r2SCAN+SOC run on intermetallic V₂In₃ (#12) finished: energy of formation = 0.1 eV per atom